DFT results

Task: estimate the r²SCAN with semicore states result for an O atom (bonded to 3 In at 2.04 to 2.12 Å) (the lower in coupling of 2 such) in amorphous indium zinc oxide with an atomic In:Zn ratio of 2:1 (defect-free, quenched sample 3) (remark: such values missed their lab check; a learned potential made the glass).
Answer: ¹⁷O quadrupole coupling constant (C_Q) 1.62 MHz

Q: What does r²SCAN+rVV10 on r²SCAN geometries give for cleavage through a sheet of La on Mo sites in the (100) plane of Mo (Im-3m) (2.52 La per nm² or 1 per 4 primitive cells of the plane, neutral cell, cut between atomic planes 1.58 Å apart) (remark: not checked against measurements; r2SCAN probably overstates the clean faces' magnetism)?
A: The change in rigid work of separation per La atom relative to the pure crystal is -3.73 eV, the σ_max of the rigid traction–separation curve (estimated at the r²SCAN peak position) is 34.4 GPa and the relative change in maximum cleavage stress with respect to the pristine crystal, estimated at the separation where the r²SCAN traction peaks is -22.9 %.

Q: What does PBEsol on HSE06 geometries give for the Va_Ga–N_P pair in zinc-blende GaP (charge -1, spin 1, about C3v symmetry, nucleus: P with 3 Ga at 2.34 to 2.36 Å, with the most spin, mean of 3 alike)?
A: The Voronoi atomic spin population ρ is 0.375 electrons.

Q: What does harmonic transition-state theory on rev-vdW-DF2 give for the reaction Co(tmeda)Cl2* → Co(CH3N(CH3)CH2CHN(CH3)CH3)Cl2* + H* on Si-terminated CoSi2(111) precovered with 8.1 H per nm² (1.49 nm² cell, tmeda: tetramethylethylenediamine) (remark: this method missed its lab check on clean surfaces' barriers; an adsorbed state may be short-lived; it may split as it lands; the layer has a lower arrangement that the search missed; the barrier may be too low, as DFT didn't follow the whole path; may be too fast, as any rise to the separated fragments isn't counted)?
A: The 200 °C forward rate constant, log10(k/s⁻¹) is -3.9, the 300 °C forward rate constant, log10(k/s⁻¹) is -0.7 and the 400 °C forward rate constant, log10(k/s⁻¹) is 1.6.

Task: estimate the HSE06 result for the Ta_Hf–La_Zr pair in HfZrO4 (Pc) (polar orthorhombic phase, Hf and Zr in alternate (001) planes, charge -1, spin 1/2, about C1 symmetry, nucleus: Ta with 7 O at 1.93 to 2.30 Å, part of the defect and with the most spin) (remark: transition-metal guests' couplings missed their lab check; much of the isotropic part may be the PAW potential's error; the PAW potential made test molecules' isotropic parts too large; the orbital term is left out, and may be large; the isotropic part lacks core polarization; in a test radical the isotropic part was over 25% off the all-electron value).
Answer: smallest-magnitude principal value of the ¹⁸¹Ta hyperfine coupling tensor -394 MHz, intermediate-magnitude principal value of the ¹⁸¹Ta hyperfine coupling tensor -401 MHz and ¹⁸¹Ta A-tensor principal component with the largest absolute value -619 MHz

Task: estimate the HSE06 ΔSCF on r²SCAN+rVV10 geometries result for a Cl atom (bonded to 3 F, and to O of the surface) of intact adsorbed ClF3 on bare anatase TiO2(101) (coverage 0.86 per nm²) (remark: its lab check passed, but had no case like this; at best metastable, as a reacted form is lower; less sure, as electrons probably drifted into a level that the hole pulls down; functionals disagree widely).
Answer: BE(Cl 2p3/2) relative to E_vac of the surface prior to adsorption (single-line experimental calibration) 210.25 eV

Q: What does r²SCAN+rVV10 give for F2/Cu(100), clean surface (coverage 0.99 per nm², reacted: split into 2 × F (on Cu), 1 F-F bond opened)?
A: The d_min(F_ads-Cu_surf) is 1.93 angstrom.

Task: estimate the r²SCAN result for an O atom (bonded to 1 In and 2 Ga; 2.71 Å from the defect) at interstitial H (charge -1; as H on metal; nearest metals Ga at 1.7 Å, Ga at 1.9 Å, In at 3.3 Å, Ga at 3.4 Å and Ga at 3.4 Å) in amorphous indium gallium oxide with an atomic In:Ga ratio of 1:2 (remark: such values missed their lab check; a learned potential made the glass; usually not the lowest form at this charge).
Answer: ¹⁷O quadrupole coupling constant (C_Q) 4.72 MHz and quadrupolar asymmetry parameter ηQ 0.54